DFT results

[MACE-MPA-0 (machine-learned potential)] tetragonal CsNdO6Ti2 (P4/mmm, #123): energy of formation = -3.01 eV/atom
[DFT (PBE)] PtBi2 (P31m), -3% biaxial strain in the (0001) plane, other dimensions held: mean distance to the nearest neighbour = 2.811 Å, shortest distance from Pt to its first shell of neighbours = 2.780 Å, longest distance from Pt to its first shell of neighbours = 2.907 Å